crystal & space group & system & theory & remark & result \\
\hline
SiF$_{3}$–OSiF$_{3}$ + H2O (aqueous Si–O cleavage, SiO$_{2}$ cluster model) & - & in neat water with 3 additional explicit waters, associative route & ωB97M-V/C-PCM//B3LYP-D4 & this method missed its lab check; in ωB97M-V/SMD it lies below a neighboring minimum, so is no barrier from that side & Gibbs energy of the second transition state relative to the separated reactants (H transfer, 25 °C) 2.3 kJ/mol \\
Ti$_{3}$AlC–monoclinic HfO$_{2}$–Ti$_{3}$AlC junction with all three layers (001)-oriented & - & O atom (bonded to 2 Hf at 2.02 to 2.04 Å and 1 La at 2.45 Å; bonded to the added La; 4.9 Å into the monoclinic HfO2(001) from the electrode's outer plane) at La on Hf's site (2.8 Å into the monoclinic HfO2(001) from the electrode's outer plane) in a stack & LAK ΔSCF on r2SCAN geometries & atoms' shifts narrowly missed their lab check; one small model of the interface; the stack's own moments are left out; the oxide's binding energies are probably too high & core-level O 1s binding energy (from the Fermi level, calibrated to one measured line) 531.10 eV \\
gas-phase reaction Al(CH3CH(CH2)CH3)2(CH3O) → Al(CH3CH(CH2)CH3)(CH3O) + CH3CH(CH2)CH3 & - & - & rev-vdW-DF2//PBE0-D3(BJ) & not checked against measurements & reaction enthalpy at 298 K 302.5 kJ/mol \\
LaF$_{3}$(0001) surface & - & reaction La(HCOO)2* + F* + HCOOH(g) → La(HCOO)3* + HF(g) at a top La atom (originally bonded to 9 F), lateral cell area of 1.33 nm² & rev-vdW-DF2//r2SCAN+rVV10 & not checked against measurements & reaction energy of the ligand's uptake 0.04 eV \\
a-InGaZnO$_{4}$ at a low density of 5.24 g/cm³ & - & In atom (neighbours O at 2.09, 2.12, 2.16, 2.16 and 2.21 Å; nearest metal Ga at 3.00 Å; 4.37 Å from the defect) at interstitial H (charge 0; as H on metal; nearest metals Zn at 1.7 Å, Zn at 1.8 Å, In at 3.0 Å, Zn at 3.1 Å and Ga at 3.5 Å) & HSE06 on r2SCAN geometries & a learned potential made the glass; the structure isn't a minimum in HSE06; this method's Ga and In couplings were 30 to 70% too small in two measured radicals; the isotropic part lacks core polarization; this form is never the stable one in HSE06 & isotropic ¹¹⁵In hyperfine coupling -53.3 MHz; principal ¹¹⁵In hyperfine value (smallest in size) -47.2 MHz; principal ¹¹⁵In hyperfine value (middle in size) -56.1 MHz; principal ¹¹⁵In hyperfine value (largest in size) -56.5 MHz \\
gaseous ZrCl4(C2H4) & - & name: tetrachloro(ethylene)zirconium & ωB97M-V//ωB97X-D3(BJ) & not checked against measurements; DFT may falsely share the charge between the ion's pieces & adiabatic ionization energy (the cation is in loosely held pieces) 9.75 eV \\
amorphous SiCN:H dielectric whose H atomic fraction is 39% (represented by Si$_{36}$N$_{22}$C$_{28}$H$_{54}$) & - & reaction Si-N + CH3OH → Si-OCH3 + H-N of one molecule with one Si-N bond, at one 1.79 Å bond selected for low product energy, attacked Si coordinated by 4 N, leaving N by 3 Si, Si–N–Si angles of 112° and 127° to the breaking bond & rev-vdW-DF2 on r2SCAN+rVV10 geometries & not checked against measurements; the glass is a bond-switching model & energy of the molecule beside the bond before it reacts (relative to the free gas and the empty glass) -0.50 eV \\
Cl-covered Ge(111) & - & reaction SiH4(g) + Cl* → H* + SiH3Cl(g) (exchange with a surface group; the two bonds swap partners) at a surface Ge atom, 1.25 nm² cell & transition-state theory on HSE06-D3(BJ)//r2SCAN+rVV10 with a ωB97M-V cluster correction & not checked against measurements & log10 of the rate of crossing the barrier in s⁻¹ (from the gas at 1 Torr, per free site, 300 °C) -13.4; log10 of the rate of crossing the barrier in s⁻¹ (from the gas at 1 Torr, per free site, 400 °C) -10.9; log10 of the rate of crossing the barrier in s⁻¹ (from the gas at 1 Torr, per free site, 500 °C) -9.1 \\
CH3CH(CH3)NCHCNC(CH3)CH3 adsorbed on Si-terminated NiSi2(111) & - & - & rev-vdW-DF2 & - & shortest bond from adsorbate C to surface Si 1.97 Å; shortest bond from adsorbate N to surface Si 1.83 Å; shortest bond from adsorbate C to surface Ni 2.08 Å; longest C-C bond length within the adsorbate 1.53 Å; longest C-N bond length within the adsorbate 1.49 Å \\
α-TeO$_{2}$ & P4$_{1}$2$_{1}$2, #92 & Mo$_{Te}$ & HSE06 & less sure for a partly filled d or f shell; the host's gap may be too narrow & transition level above valence band (+2/0) 2.05 eV; transition level below conduction band (+2/0) 2.16 eV; transition level above valence band (0/-1) 2.59 eV; transition level below conduction band (0/-1) 1.62 eV; transition level above valence band (-1/-2) 3.22 eV; transition level below conduction band (-1/-2) 0.98 eV \\
amorphous SiO$_{2}$ with 4.1 OH per 100 Å² of surface & - & reaction O-H* + HfCp(NMe2)3 → O-Hf(C5H5)(NMe2)2* + HNMe2 (HfCp(NMe2)3 = (cyclopentadienyl)tris(dimethylamido)hafnium) at a full inhibitor layer of butylphosphonic acid (bound by BuPO3H2 + OH* → PC4H10O3* + H2O; 3.4 per nm²), lateral cell area: 1.45 nm² & r2SCAN+rVV10 & not checked against measurements; from a constrained structure, not a true saddle; one patch of a glass that a learned potential made; the slab has a lower form; the true top may be higher & transition-state energy (relative to the separated reactants) 1.54 eV; activation barrier (from the adsorbed state) 2.35 eV; shift of the transition-state energy by the inhibitor (inhibited less uninhibited surface, each at its best site) 3.14 eV \\
zinc blende GeSi & - & N$_{i}$, ordered model, q = -1, n$_{def}$ = 1×10²⁰ cm⁻³, without phonon-carrier scattering & PBEsol (partly with r2SCAN force constants) + T-matrix and Boltzmann transport & the same calculation in r2SCAN missed its lab check on dopants that give free carriers; from a small supercell, whose images affect the defect strongly; the real, disordered material conducts heat much less well & lattice thermal conductivity at 300 K (free paths limited by boundaries to 20 nm) 6.95 W/(m K); lattice thermal conductivity at 300 K (free paths limited by boundaries to 100 nm) 13.3 W/(m K); lattice thermal conductivity at 300 K (free paths limited by boundaries to 1000 nm) 21.7 W/(m K) \\